Simulation summary

Crystal, Symmetry, Case, Theory, Result
Au₃Ag₃Ga intermetallic, No. 176, -, PBEsol, lowest optical phonon at the zone centre (negative if imaginary) 55.89 cm⁻¹
(010)-oriented Cu₂SiTe₃ surface, No. 9, 12.5 Å film, mBEEF, ionization potential 5.22 eV